BaSi2 (110) (I41/amd), d_slab = 5.0 Å
functional: DFT-PBE
surface energy: 0.48 J/m²

Ta2NbC3 (001) (I4/mmm), d_slab = 13.3 Å
functional: PET-OMAD-S (machine-learned potential)
surface energy: 1.55 J/m²

pyrite-type PtBi2 (001) (Pa-3), d_slab = 6.7 Å
functional: MACE-MPA-0 (machine-learned potential)
surface energy: 0.45 J/m²

AgCuAs2Te2 (100) (Pmn21), d_slab = 8.7 Å
functional: rev-vdW-DF2
remark: doubtful: it includes the strain energy of another functional's geometry
surface energy: 0.40 J/m²

hcp Ag (P63/mmc), (0001) surface, 11.8 Å film
functional: PET-OMAD-S (machine-learned potential)
surface energy: 0.97 J/m²
measured: Ag (Fm-3m): mean surface energy 1.14 J/m² (crystal-vapor)

CoNiGeSi (P21), (100) surface, 4.6 Å film
functional: DFT-r2SCAN
remark: doubtful: it includes the strain energy of another functional's geometry
surface energy: 1.22 J/m²

Ga4AlSb5 (Imm2), (100) surface, 6.5 Å film
functional: PBEsol+D3
remark: doubtful: it includes the strain energy of another functional's geometry
surface energy: 0.75 J/m²

GaIn2PAs2 (100) (I-4m2), d_slab = 8.4 Å
functional: rSCAN
remark: doubtful: it includes the strain energy of another functional's geometry
surface energy: 0.63 J/m²

TiTaAlC (11-20) (P-3m1), d_slab = 6.2 Å
functional: DFT-r2SCAN
surface energy: 2.73 J/m²

Heusler MnCo2Si (110) (Fm-3m), d_slab = 5.9 Å
functional: DFT-PBE
remark: doubtful: it includes the strain energy of another functional's geometry
surface energy: 2.33 J/m²

TiNbS4 (100) (Cmmm), d_slab = 12.5 Å
functional: DFT-PBE
surface energy: 0.35 J/m²

α-cristobalite SiO2 (P43212), (001) surface, 8.6 Å film
functional: DFT (LDA)
surface energy: 2.29 J/m²
measured: SiO2 (amorphous): mean surface energy 0.259 J/m² (296 K, heat of solution)

InBNP (11-20) (R3m), d_slab = 8.5 Å
functional: PET-OMat-S (machine-learned potential)
surface energy: 0.91 J/m²

α-MgH2 (001), d_slab = 4.5 Å
functional: PET-OMat-S (machine-learned potential)
surface energy: 0.78 J/m²

NbV (100) (Cmmm), d_slab = 6.4 Å
functional: MACE-MPA-0 (machine-learned potential)
surface energy: 2.22 J/m²

orthorhombic NiSi (001) (Pnma), d_slab = 8.3 Å
functional: DFT-PBE
remark: doubtful: it includes the strain energy of another functional's geometry
surface energy: 1.91 J/m²